{"formula": "the gas-phase reaction Hf(CH3O)3Cp + SiH3OH → Hf(OSiH3)(CH3O)2Cp + CH3OH", "case": "second reactant: a molecular model of a lone silanol, in its smallest model; surface modeled: silica", "xc": "PBE0-D3(BJ)//ωB97X-D3(BJ)", "remark": "not checked against measurements; the saddle lies below the separated products", "298 K activation enthalpy for the singlet channel measured from the separated-reactant asymptote [kJ/mol]": -28.4}
{"formula": "rhombohedral YOF", "sg": "R-3m", "case": "Ta on Y's site", "xc": "r2SCAN with HSE06 band edges", "remark": "such peaks were too low in GaN", "PL band maximum ħω_max for radiative capture of a VBM hole in charge state +1 [eV]": 3.18}
{"formula": "adsorbed CH₂CCHC(CH₂)OH on the Si-terminated (011) facet of PtSi (axes chosen so that b < a < c)", "xc": "r2SCAN+rVV10//rev-vdW-DF2", "remark": "the same calculation in rev-vdW-DF2 missed its lab check", "surface binding energy of the adsorbate, Eb (negative if bound) [eV]": -3.46, "formation energy w.r.t. CH₄(g) + H₂O(g) + H₂(g) [eV]": 5.16}
{"formula": "biaxially strained H-covered Si(001)-(2×1), ε = +3.0%", "case": "reaction SiH4(g) + H* → SiH3* + H2(g) (exchange with a surface group; the molecule's Si atom gives one of its own H atoms to the leaving group, and takes the surface's) at a surface Si atom, 2.51 nm² surface cell", "xc": "transition-state theory on ωB97M-V//r2SCAN+rVV10 with a CCSD(T) cluster correction", "remark": "not checked against measurements", "log10 of the rate in s⁻¹ per unoccupied site for gas-phase reactant at 1 Torr crossing the barrier at 400 °C": -12.2, "log10 of the rate in s⁻¹ per unoccupied site for gas-phase reactant at 1 Torr crossing the barrier at 600 °C": -8.3, "log10 of the rate in s⁻¹ per unoccupied site for gas-phase reactant at 1 Torr crossing the barrier at 800 °C": -5.7, "log10 of the rate in s⁻¹ per unoccupied site for gas-phase reactant at 1 Torr crossing the barrier at 1000 °C": -4.0, "log₁₀ of the first-order rate constant for reaction from the adsorbed state, in s⁻¹, at 400 °C": -5.3, "log₁₀ of the first-order rate constant for reaction from the adsorbed state, in s⁻¹, at 600 °C": -1.1}
{"formula": "Cl-adsorbed bcc Mo(111), 1 Cl atom per simulation cell", "case": "lateral cell area of 155 Å²", "xc": "r2SCAN + Boltzmann transport", "remark": "this method missed its lab check", "non-specularity 1 − p of electron scattering (0 if specular)": 0.961, "slope of film resistivity versus inverse thickness per surface, thick-film limit [μΩ cm nm]": 11.10, "defect cross-section for diffuse scattering [Å²]": 0.7, "Δ(ρt) relative to the clean surface, per defect per nm² [μΩ cm nm]": 0.08}
{"formula": "gas-phase dissociative electron attachment e⁻ + Me2S2 → SMe⁻ + SMe", "case": "parent molecule: dimethyl disulfide", "xc": "CCSD(T)//ωB97X-D3(BJ)", "remark": "not checked against measurements", "0 K thermochemical limit for the reaction [eV]": 0.89}
{"formula": "amorphous HfO₂ on an amorphous Al₂O₃ substrate", "case": "mean line of the regular O atoms inside the amorphous HfO2 in a stack", "xc": "HSE06 ΔSCF", "remark": "one small model of the interface", "binding energy (BE) of oxygen 1s electrons referred to the top of the valence band of amorphous HfO₂, calibrated using one measured line [eV]": 527.45}
{"formula": "GaN", "sg": "P63mc", "case": "basal 30° Shockley partial, Burgers vector 1/3⟨1-100⟩, line along ⟨11-20⟩, glide plane (0001), core structure: Ga core: glide set, with its core atoms paired along the line; N core: glide set, unreconstructed, dipole array with cores 15 Å apart", "xc": "HSE06 on r2SCAN geometries", "remark": "not checked against measurements; the cell has little or no gap, so it may not be converged", "total energy per unit length of dislocation line, E_core + Eel + ESF, Ga/N core average [eV/Å]": 0.831}
{"formula": "amorphous InGaZnO4 of low density (5.24 g/cm³)", "case": "O atom (bonded to 1 In, 1 Ga and 2 Zn; 2.89 Å from the defect) at interstitial H (charge -1; as a hydroxyl; nearest metals Zn at 2.7 Å, In at 2.7 Å, Ga at 3.0 Å, Ga at 3.1 Å and In at 3.2 Å)", "xc": "LAK on r2SCAN geometries", "remark": "such values missed their lab check; a learned potential made the glass; metals trap two of the electrons, and in HSE06 such forms are almost never as stable as charge +1; includes a lasting rearrangement of the glass", "¹⁷O C_Q [MHz]": -2.92}
{"formula": "cubic nickel monoaluminide", "sg": "Pm3̄m, No. 221", "case": "under (110)[11̄1] shear, all other stress components relaxed", "xc": "DFT-PBEsol", "remark": "the same calculation in r2SCAN missed its lab check", "ideal shear strength τ_max (first peak of true stress vs. strain) [GPa]": 9.25}
{"formula": "antipolar orthorhombic (Pbca) HfO2 with Y on 6.25% of the cation sites and compensating vacancies on 1.56% of the O sites", "case": "stress-free, one quasi-random Hf30Y2O63 cell", "xc": "r2SCAN+rVV10", "remark": "not checked against measurements", "energy relative to the polar orthorhombic Pca2_1 phase [meV per formula unit]": -14.4}
{"formula": "ZrO₂:Ce (3.12 cat%) in the monoclinic P21/c phase", "case": "0 GPa, Zr₃₁CeO₆₄ quasirandom supercell, single configuration", "xc": "r2SCAN+rVV10", "mean Bader charge on Ce atoms [e]": 2.41, "mean Bader charge on Zr atoms [e]": 2.68, "mean Bader charge on O atoms [e]": -1.34}
{"formula": "gas-phase reaction AuMe3(PMe3) → AuMe2(PMe3) + Me", "xc": "PBE0-D3(BJ)", "remark": "not checked against measurements", "bond dissociation enthalpy (BDE) at 298 K [kJ/mol]": 238.1, "reaction entropy at 298 K and 1 bar [J/(mol K)]": 184}
{"formula": "isolated neutral Ti–Rb atom pair", "case": "lowest electronic state found, relative to the separated-atom limit", "xc": "scalar-relativistic CCSD(T)", "remark": "not checked against measurements", "energy relative to the separated atoms at R = 1.5 Å [eV]": 19.92, "energy relative to the separated atoms at R = 1.6 Å [eV]": 13.83, "energy relative to the separated atoms at R = 1.8 Å [eV]": 6.699, "energy relative to the separated atoms at R = 2 Å [eV]": 3.353}
{"formula": "third transition state in the aqueous cleavage of the Si-O bond of Si(OH)2-O in the ring Si(OH)2O(SiH2O) (a cluster model of strained SiO2) by OH⁻", "case": "3 further explicit waters, etchant at 1 mol/L, associative path; at this point: 2 H transfers", "xc": "B3LYP-D4/C-PCM", "r(Si–O_leaving) [Å]": 1.826, "abs(ν_imag) [1/cm]": 891}
{"formula": "surface reaction SiFCH₃* → SiCH₃* + F* on the Si-terminated MnP-type RhSi(011) surface (axes b < a < c)", "xc": "rev-vdW-DF2", "TS Si···F distance (bond cleavage) [Å]": 2.31, "imaginary frequency of the transition state (magnitude, rigid slab) [1/cm]": 86, "total net Bader charge of the adsorbed species in the TS geometry [e]": 0.10, "zero-point energy correction to the forward activation energy [eV]": -0.03}
{"formula": "Si₂₇C₁₈O₄₅H₅₄ model of porous organosilicate glass (SiCOH) with two methyls for every three silicon atoms", "case": "one Xe atom, at one supercell's bottleneck, with a closest Xe–H contact of 2.84 Å and its centre 2.54 Å from the nearest atom of the empty host", "xc": "rev-vdW-DF2 on r2SCAN+rVV10 geometries", "remark": "not checked against measurements; the glass is a bond-switching model", "percolation barrier for permeation through the glass, measured from the free gas [eV]": -0.03, "diffusion energy barrier ΔE_diff (top of the easiest pathway through the glass, with the lowest-energy site as zero) [eV]": 0.27}
{"formula": "B2 MgAu", "sg": "Pm-3m", "xc": "r2SCAN with spin–orbit coupling", "remark": "not checked against measurements", "squared Drude plasma energy [eV²]": 76.7}
{"formula": "C_1 on clean MgO(100)", "xc": "transition-state theory on PBEsol with r2SCAN+rVV10's prefactor", "remark": "the same calculation in r2SCAN+rVV10 missed its lab check on barriers; assumes that the spin changes freely along the path", "per-path rate constant for hopping in the lowest-barrier direction at 25 °C [s⁻¹]": 6.3e-08, "per-path rate constant for hopping in the lowest-barrier direction at 100 °C [s⁻¹]": 0.00055, "per-path rate constant for hopping in the lowest-barrier direction at 250 °C [s⁻¹]": 17, "per-path rate constant for hopping in the lowest-barrier direction at 400 °C [s⁻¹]": 5300}
{"formula": "zinc(II) oxide", "case": "La atom occupying a Zn lattice site, charge state +1, free-carrier scattering neglected, defect concentration 1 × 10²⁰ cm⁻³, T = 300 K, RTA", "xc": "HSE06 (partly with r2SCAN force constants) + T-matrix and Boltzmann transport", "remark": "the same calculation in r2SCAN missed its lab check on dopants that give free carriers; the defect's scattering is probably a little low", "ν at 50% cumulative κL [THz]": 2.6, "phonon mean free path (MFP) at which cumulative κ reaches 50% of the total [nm]": 48}
{"formula": "clean (100) surface of TiN", "case": "reaction RuCp2 → C10H9Ru* + H* (by C-H scission, with the H going to the surface's N; RuCp2 = bis(cyclopentadienyl)ruthenium) at a full inhibitor layer of butylphosphonic acid (bound by BuPO3H2 → PC4H10O3* + ½ H2; 5.6 per nm²), lateral cell area 1.78 nm², under 10 Pa of gas", "xc": "transition-state theory on rev-vdW-DF2//r2SCAN+rVV10", "remark": "not checked against measurements; a surface atom is drawn up, over an unknown barrier; from a constrained structure, not a true saddle; its electronic state is in doubt; the final products' energy is unknown; with estimated vibrations", "log10 of the net rate per site in s⁻¹ at 150 °C, ignoring competing reactions": -169.9, "log10 of the net rate per site in s⁻¹ at 250 °C, ignoring competing reactions": -137.4, "log10 of the net rate per site in s⁻¹ at 350 °C, ignoring competing reactions": -115.2}
{"formula": "one K atom on free-standing monolayer 1H-MoS2 with a vacancy of one Mo and three of its S neighbours (cut from the upper face)", "case": "where it lands from above, in a periodic sheet of 77 atoms", "xc": "HSE06+rVV10 on r2SCAN+rVV10 geometries", "highest occupied molecular orbital (HOMO) energy with respect to the vacuum on the atom's side of the sheet [eV]": -5.15, "LUMO level, with the atom-side vacuum level as zero [eV]": -4.18}
{"formula": "gaseous Zn(O2CH)2", "case": "name: bis(formato)zinc", "xc": "ωB97M-V//ωB97X-D3(BJ)", "remark": "not checked against measurements", "vertical ionization energy [eV]": 11.51, "adiabatic IE with rearrangement upon ionization [eV]": 10.53, "AEA (anion rearranges) [eV]": 0.71, "anion VDE (rearranged anion structure) [eV]": 2.34}
{"formula": "GaAs (F-43m) with O on 3.7% of the As sites (8.1×10²⁰ cm⁻³)", "case": "periodic array of neutral dopants, at the undoped r2SCAN lattice, no spin-orbit coupling", "xc": "DFT-r2SCAN", "remark": "not checked against measurements; its carriers are neither clearly free nor bound", "theoretical mean energy of the in-gap dopant band (VBM = 0) [eV]": 0.74, "theoretical offset from the valence band maximum to the bottom of the in-gap dopant band [eV]": 0.00, "theoretical upper edge of the in-gap impurity band relative to the VBM [eV]": 1.20, "occupied fraction of the impurity-derived gap states [%]": 50, "dopant (O) contribution to the in-gap defect band [%]": 9, "contribution of the atoms neighboring O to the in-gap impurity band [%]": 37}